DFT results

- LiMnH3 (space group Pmmn, #59): r2SCAN meta-GGA (remark: the magnetic order is undecided) net magnetization 0.6 μB/atom
- YZn10Al2 (space group Fmmm, #69): r2SCAN meta-GGA net magnetization 0.0 μB/atom
- ordered Hf0.25Zr0.75C (space group Pm-3m, #221): r2SCAN meta-GGA net magnetization 0.0 μB/atom
- Ba3IrO6 (space group C2/m): r2SCAN meta-GGA net magnetization 0.0 μB/atom